crystal  case  functional  remark  O 1s binding energy shift without final-state effects, relative to the O average in the defect-free film [eV]  ΔE_B(O 1s, initial state) with respect to the same site in the defect-free cell [eV]
amorphous InGaZnO4  O atom (bonded to 2 In, 1 Ga and 1 Zn; to 2 In and 1 Zn without the defect; 2.42 Å from the defect) at an O vacancy (charge +2; the missing O was bonded to 1 In, 1 Ga and 2 Zn; nearest metals Ga at 2.0 Å, Zn at 2.1 Å, Zn at 2.2 Å, In at 2.4 Å and Ga at 3.5 Å)  r2SCAN  not checked against measurements; a learned potential made the glass; without the cell's charged background, about 0.2 eV higher per unit of positive charge; with the core hole its sign may differ  0.11  0.67